Task: estimate the HSE06 hybrid DFT result for InB2P2As (P3m1) (remark: doubtful).
Answer: theoretical electronic band gap 0.2 eV

Task: estimate the DFT (PBEsol) result for the (11-20) surface of PbVAsO6 (P312) (7.5 Å film).
Answer: electron affinity χ 5.2 eV

Task: estimate the DFT (PBEsol) result for TiCr2 (Fd-3m).
Answer: N(E) within ~0.4 eV of E_F 0.664 states/eV per atom

Task: estimate the PBEsol+DMFT result for IrCo5 (010) (Cm) (3.8 Å film).
Answer: maximum dynamically screened moment of a d shell in the paramagnetic state 1.549 μ_B, instantaneous d-shell moment (maximum over sites) 1.867 μ_B and mass enhancement factor 3.711

Q: What does HSE06 hybrid DFT give for SrY3Co (R-3m)?
A: The N(E) within ~0.4 eV of E_F is 1.028 states/eV per atom.

Q: What does HISS give for the (10-10) surface of beta-SrCN2 (R-3m) (4.6 Å film)?
A: The theoretical electronic band gap is 3.5 eV.

Q: What does SG4 give for a (100) film of Au3InGaSb (about 8 Å thick (on the ordered crystal's own axes), with Al for the outermost In)?
A: The N(E) within ~0.2 eV of E_F is 0.366 states/eV per atom.

Q: What does HSE06 hybrid DFT give for YScPd2 (110) (Fm-3m) (9.5 Å film) (remark: doubtful: it includes the strain energy of another functional's geometry)?
A: The surface energy σ is 1.1 J/m2.